According to r2SCAN+rVV10, orthorhombic Bi2ScCs3 (space group Ibam, orthorhombic) has a mean Bader charge (Cs) of 0.68 e, a mean Bader charge (Sc) of 1.51 e and a mean Bader charge (Bi) of -1.77 e. According to r2SCAN+rVV10, SrMo6Te8 (space group R-3) has a mean Bader charge (Sr) of 1.48 e, a mean Bader charge (Mo) of 0.58 e and a mean Bader charge (Te) of -0.62 e. At the DFT-r2SCAN level, monoclinic Ga4InAg (space group C2/m, monoclinic) shows a mean Bader charge (Ag) of -0.29 e, a mean Bader charge (In) of 0.31 e and a mean Bader charge (Ga) of -0.01 e. At the DFT-r2SCAN level, triclinic Sn3Ga2In3 (space group P-1, triclinic) shows a mean Bader charge (In) of 0.15 e, a mean Bader charge (Ga) of -0.06 e and a mean Bader charge (Sn) of -0.11 e. At the DFT-r2SCAN level, triclinic Mo4Nb2Ti5 (space group P-1, triclinic) shows a mean Bader charge (Ti) of 0.71 e, a mean Bader charge (Nb) of -0.20 e and a mean Bader charge (Mo) of -0.79 e. At the DFT-r2SCAN level, hexagonal RhZr3Sc3Te2 (space group P-62m, hexagonal) shows a mean Bader charge (Sc) of 1.30 e, a mean Bader charge (Zr) of 0.82 e, a mean Bader charge (Rh) of -2.79 e and a mean Bader charge (Te) of -1.78 e. At the r2SCAN+U level, orthorhombic MnSrKO4 (space group P212121, orthorhombic) shows a mean Bader charge (K) of 0.85 e, a mean Bader charge (Sr) of 1.66 e, a mean Bader charge (Mn) of 1.94 e and a mean Bader charge (O) of -1.11 e. According to DFT-r2SCAN, tetragonal AuPt5Fe4 (space group P4/mmm, tetragonal) has a mean Bader charge (Fe) of 0.81 e, a mean Bader charge (Pt) of -0.65 e and a mean Bader charge (Au) of -0.01 e. According to DFT-r2SCAN, trigonal Pt2AcLiSi2 (space group P-3m1, trigonal) has a mean Bader charge (Li) of 0.85 e, a mean Bader charge (Ac) of 1.71 e, a mean Bader charge (Pt) of -1.60 e and a mean Bader charge (Si) of 0.32 e. At the DFT-r2SCAN level, Zr2FeIr2CuAl2 (space group P-4m2) shows a mean Bader charge (Zr) of 1.61 e, a mean Bader charge (Fe) of -0.41 e, a mean Bader charge (Ir) of -2.73 e, a mean Bader charge (Cu) of -0.53 e and a mean Bader charge (Al) of 1.59 e. According to r2SCAN+rVV10, GaSbTe3 (space group P21/m) has a mean Bader charge (Ga) of 0.67 e, a mean Bader charge (Sb) of 0.64 e and a mean Bader charge (Te) of -0.44 e. At the DFT-r2SCAN level, monoclinic VAg3S4 (space group C2/c, monoclinic) shows a mean Bader charge (Ag) of 0.47 e, a mean Bader charge (V) of 1.59 e and a mean Bader charge (S) of -0.75 e. According to r2SCAN+rVV10, rhombohedral Y8Ge3AsTe3 (space group R-3m, rhombohedral) has a mean Bader charge (Y) of 1.61 e, a mean Bader charge (Ge) of -2.20 e, a mean Bader charge (As) of -1.89 e and a mean Bader charge (Te) of -1.48 e. According to r2SCAN+rVV10, monoclinic CdGeI4 (space group C2/m, monoclinic) has a mean Bader charge (Cd) of 0.90 e, a mean Bader charge (Ge) of 0.75 e and a mean Bader charge (I) of -0.41 e. At the r2SCAN+rVV10 level, Na3InPa2Te6 (space group C2/m) shows a mean Bader charge (Na) of 0.85 e, a mean Bader charge (In) of 0.52 e, a mean Bader charge (Pa) of 1.88 e and a mean Bader charge (Te) of -1.14 e. At the r2SCAN+U level, monoclinic PuTlK2Cl6 (space group P21/c, monoclinic) shows a mean Bader charge (K) of 0.88 e, a mean Bader charge (Tl) of 0.76 e, a mean Bader charge (Pu) of 2.06 e and a mean Bader charge (Cl) of -0.76 e. At the r2SCAN+U level, orthorhombic Cu3YPb2Ba2O8 (space group P2221, orthorhombic) shows a mean Bader charge (Ba) of 1.56 e, a mean Bader charge (Pb) of 1.17 e, a mean Bader charge (Y) of 2.24 e, a mean Bader charge (Cu) of 0.89 e and a mean Bader charge (O) of -1.30 e. At the DFT-r2SCAN level, rhombohedral Al2Zn15Y2 (space group R-3m, rhombohedral) shows a mean Bader charge (Y) of 1.60 e, a mean Bader charge (Zn) of -0.26 e and a mean Bader charge (Al) of 0.38 e. At the DFT-r2SCAN level, monoclinic GaAuNi3La (space group P2/m, monoclinic) shows a mean Bader charge (La) of 1.54 e, a mean Bader charge (Ni) of -0.27 e, a mean Bader charge (Au) of -0.91 e and a mean Bader charge (Ga) of 0.17 e. According to DFT-r2SCAN, tetragonal Ga4InSc5 (space group P4/mmm, tetragonal) has a mean Bader charge (Sc) of 1.35 e, a mean Bader charge (In) of -1.19 e and a mean Bader charge (Ga) of -1.39 e. According to DFT-r2SCAN, SmIrSi3 (space group I4mm) has a mean Bader charge (Sm) of 1.64 e, a mean Bader charge (Ir) of -2.51 e and a mean Bader charge (Si) of 0.29 e. At the r2SCAN+rVV10 level, triclinic Y7C2NI12 (space group P-1, triclinic) shows a mean Bader charge (Y) of 1.90 e, a mean Bader charge (C) of -1.54 e, a mean Bader charge (N) of -1.82 e and a mean Bader charge (I) of -0.70 e. According to DFT-r2SCAN, cubic IrMnCrGe (space group F-43m, cubic) has a mean Bader charge (Cr) of 0.67 e, a mean Bader charge (Mn) of 0.67 e, a mean Bader charge (Ir) of -1.36 e and a mean Bader charge (Ge) of 0.02 e. At the DFT-r2SCAN level, La2PdAu3Ge4 (space group P4mm) shows a mean Bader charge (La) of 1.64 e, a mean Bader charge (Pd) of -0.83 e, a mean Bader charge (Au) of -0.84 e and a mean Bader charge (Ge) of 0.02 e. According to r2SCAN+rVV10, Cs2BeZrSe4 (space group Fddd) has a mean Bader charge (Cs) of 0.81 e, a mean Bader charge (Be) of 1.61 e, a mean Bader charge (Zr) of 1.88 e and a mean Bader charge (Se) of -1.28 e. At the r2SCAN+U level, monoclinic MoTl3F7 (space group Cm, monoclinic) shows a mean Bader charge (Tl) of 0.89 e, a mean Bader charge (Mo) of 2.61 e and a mean Bader charge (F) of -0.75 e. At the r2SCAN+rVV10 level, orthorhombic GaHf2Te (space group Cmcm, orthorhombic) shows a mean Bader charge (Hf) of 1.17 e, a mean Bader charge (Ga) of -1.20 e and a mean Bader charge (Te) of -1.14 e. At the r2SCAN+rVV10 level, Tl2ScGaI6 (space group R3) shows a mean Bader charge (Tl) of 0.64 e, a mean Bader charge (Sc) of 1.79 e, a mean Bader charge (Ga) of 0.58 e and a mean Bader charge (I) of -0.61 e. At the r2SCAN+rVV10 level, AgInSeS (space group Cc) shows a mean Bader charge (Ag) of 0.38 e, a mean Bader charge (In) of 1.24 e, a mean Bader charge (Se) of -0.74 e and a mean Bader charge (S) of -0.88 e. According to DFT-r2SCAN, tetragonal InZn2Ba3 (space group P4/mmm, tetragonal) has a mean Bader charge (Ba) of 1.06 e, a mean Bader charge (Zn) of -1.03 e and a mean Bader charge (In) of -1.14 e. At the r2SCAN+rVV10 level, tetragonal Rh2SrBaSi2 (space group P4mm, tetragonal) shows a mean Bader charge (Ba) of 1.04 e, a mean Bader charge (Sr) of 1.11 e, a mean Bader charge (Rh) of -1.05 e and a mean Bader charge (Si) of -0.02 e. According to DFT-r2SCAN, orthorhombic LaCa6Sr5 (space group Immm, orthorhombic) has a mean Bader charge (Sr) of 0.78 e, a mean Bader charge (Ca) of -0.22 e and a mean Bader charge (La) of -2.59 e.